DFT results

(010) ordered Sn0.125Si0.875 surface (space group #35), 19.0 Å film, hydrogen-capped by PW91 (remark: doubtful: it includes the strain energy of another functional's geometry) -> surface formation energy with respect to the bulk and H2 molecules 0.269 J/m²
diamond cubic Si (space group Fd-3m), (111) surface, 15.7 Å film, hydrogen-capped by PBEsol -> surface formation energy with respect to the bulk and H2 molecules 0.152 J/m²
(110) alpha-tin surface (space group #227), 11.6 Å film, hydrogen-capped by PBEsol -> surface formation energy with respect to the bulk and H2 molecules 0.475 J/m²
(010) ordered Si0.5Ge0.5 surface (space group #38), 5.9 Å film, hydrogen-capped by LDA (remark: doubtful: it includes the strain energy of another functional's geometry) -> surface formation energy with respect to the bulk and H2 molecules 0.188 J/m²
(11-20) ordered Sn0.5Ge0.25Si0.25 surface (space group #160), 8.7 Å film, hydrogen-capped by PBE -> surface formation energy with respect to the bulk and H2 molecules 0.344 J/m²
(0001) 4H-germanium surface (space group #194), 13.3 Å film, hydrogen-capped by PBE -> surface formation energy with respect to the bulk and H2 molecules 0.279 J/m²
SnGe5 (space group C2/m), (100) surface, 12.5 Å film, hydrogen-capped by SevenNet-0 (machine-learned potential) -> surface formation energy with respect to the bulk and H2 molecules 0.046 J/m²
(11-20) 2H-silicon carbide surface, 7.7 Å film, hydrogen-capped by PBEsol (remark: doubtful: it includes the strain energy of another functional's geometry) -> surface formation energy with respect to the bulk and H2 molecules -0.004 J/m²
Ge3Si (space group P3m1), (11-20) surface, 9.9 Å film, hydrogen-capped by PW91 (remark: doubtful: it includes the strain energy of another functional's geometry) -> surface formation energy with respect to the bulk and H2 molecules 0.288 J/m²
SnGe2 (space group P3m1), (11-20) surface, 8.5 Å film, hydrogen-capped by r2SCAN (remark: doubtful: it includes the strain energy of another functional's geometry) -> surface formation energy with respect to the bulk and H2 molecules 0.350 J/m²
(100) SnSi2Ge3 surface (space group #119), 8.1 Å film, hydrogen-capped by PBEsol -> surface formation energy with respect to the bulk and H2 molecules 0.289 J/m²
(001) ordered Sn0.25Ge0.75 surface (space group #12), 14.3 Å film, hydrogen-capped by PBE+D3(BJ) (remark: doubtful: it includes the strain energy of another functional's geometry) -> surface formation energy with respect to the bulk and H2 molecules 0.775 J/m²
(110) SnSi2 surface (space group #74), 7.7 Å film, hydrogen-capped by rev-vdW-DF2 (remark: doubtful: it includes the strain energy of another functional's geometry) -> surface formation energy with respect to the bulk and H2 molecules 0.223 J/m²
diamond (carbon), (111) face, 16.5 Å film, hydrogen-capped by PBEsol (remark: doubtful: it includes the strain energy of another functional's geometry) -> surface formation energy with respect to the bulk and H2 molecules -0.940 J/m²
SnGe2C3 (space group Imm2), (010) surface, 15.0 Å film, hydrogen-capped by PBEsol -> surface formation energy with respect to the bulk and H2 molecules -0.276 J/m²
(100) Si5C surface (space group #119), 3.6 Å film, hydrogen-capped by PBEsol -> surface formation energy with respect to the bulk and H2 molecules -0.136 J/m²
(11-20) ordered Sn0.25Si0.25Ge0.5 surface (space group #156), 8.2 Å film, hydrogen-capped by PBEsol -> surface formation energy with respect to the bulk and H2 molecules 0.288 J/m²
(100) Si3CGe2 surface (space group #119), 3.7 Å film, hydrogen-capped by PBEsol -> surface formation energy with respect to the bulk and H2 molecules -0.092 J/m²
(010) Ge5Si surface (space group #44), 6.1 Å film, hydrogen-capped by PBE -> surface formation energy with respect to the bulk and H2 molecules 0.346 J/m²
(010) ordered Sn0.25Si0.75 surface (space group #42), 19.3 Å film, hydrogen-capped by PBEsol (remark: doubtful: it includes the strain energy of another functional's geometry) -> surface formation energy with respect to the bulk and H2 molecules 0.312 J/m²
(11-20) Si3GeSn2 surface (space group #156), 4.1 Å film, hydrogen-capped by r2SCAN -> surface formation energy with respect to the bulk and H2 molecules 0.101 J/m²
(001) ordered Ge0.25Si0.75 surface (space group #63), 5.9 Å film, hydrogen-capped by SevenNet-0 (machine-learned potential) -> surface formation energy with respect to the bulk and H2 molecules 0.036 J/m²
(0001) ordered Sn0.5Ge0.5 surface (space group #166), 21.5 Å film, hydrogen-capped by PBEsol (remark: doubtful: it includes the strain energy of another functional's geometry) -> surface formation energy with respect to the bulk and H2 molecules 0.438 J/m²
(010) SnSiGe surface (space group #8), 6.3 Å film, hydrogen-capped by PBE -> surface formation energy with respect to the bulk and H2 molecules 0.276 J/m²
(010) Sn3GeSi2 surface (space group #44), 6.5 Å film, hydrogen-capped by PBE -> surface formation energy with respect to the bulk and H2 molecules 0.328 J/m²
(11-20) ordered Si0.5Ge0.25Sn0.25 surface (space group #160), 8.1 Å film, hydrogen-capped by PBEsol -> surface formation energy with respect to the bulk and H2 molecules 0.158 J/m²